Simulation summary

α-cristobalite SiO2(101) with 4.9 single silanols per nm², etch step (*O)3SiCl + Cl2(g) → (*O)2SiCl2 + *OCl (Cl2 breaking the Si-O back bond), 1.63 nm² cell | r²SCAN+rVV10 (remark: charges from the smooth valence density) | net Bader charge on the atoms originating from the gas at the transition state: -0.45 e | total Bader charge of the gas-derived atoms in the adsorbed product state: -0.55 e
pristine (0001) facet of β-phase Si3N4, etch step NF3(g) → 3 F (each on 1 Si) + N (on 1 N), with the surface's Si-N parted (NF3 breaking its N-F bond), 1.50 nm² cell | r²SCAN+rVV10 (remark: the surface is metastable, as it has a lower form; charges from the smooth valence density) | total Bader charge of the gas-derived atoms in the adsorbed product state: -2.24 e